Calculated properties

We ran DD-PBE0 on HSE06 geometries on the (Ba_Hf + Liᵢ) complex in m-HfO₂ (charge 0, spin 1/2, about C1 symmetry, nucleus: Hf with 7 O at 2.02 to 2.22 Å, 2.17 Å from the atom with the most spin) (remark: this charge is never the stable one) and found that its N↑ − N↓ in the atom's Voronoi cell is -0.005 electrons.
We ran r2SCAN on HSE06 geometries on the (Ti_Hf + Hᵢ) complex in HfZrO₄ (hafnium zirconium oxide) [Pc] (polar orthorhombic phase, Hf and Zr in alternate (001) planes, charge -3, spin 1, about C1 symmetry, nucleus: Ti with 7 O at 2.18 to 2.42 Å, part of the defect and with the most spin) and found that its N↑ − N↓ in the atom's Voronoi cell is 1.570 electrons.
We ran r2SCAN on HSE06 geometries on the (Mg_Si + Si_C) complex in 4H-SiC [P6₃mc] (4H polytype, charge +1, spin 1/2, on the hexagonal site of Si and the quasi-cubic site of C, about Cs symmetry, nucleus: C with 4 Si at 1.86 to 1.90 Å, 3.44 Å from the atom with the most spin, mean of 2 alike) (remark: this charge is never the stable one) and found that its N↑ − N↓ in the atom's Voronoi cell is 0.021 electrons.
When Pt on Si's site next to S on Si's site in diamond cubic Si [Fd-3m] (charge +1, spin 1/2, about C1 symmetry, nucleus: Si with 4 Si at 2.35 to 2.37 Å, 5.92 Å from the atom with the most spin) is calculated with r2SCAN on HSE06 geometries, the N↑ − N↓ in the atom's Voronoi cell is 0.029 electrons.
When Mo_Ge in Ge-I (at the measured lattice, charge 0, spin 1, about Td symmetry, nucleus: Mo with 4 Ge at 2.48 to 2.49 Å, part of the defect and with the most spin) is calculated with DD-PBE0 on HSE06 geometries, the N↑ − N↓ in the atom's Voronoi cell is 1.799 electrons.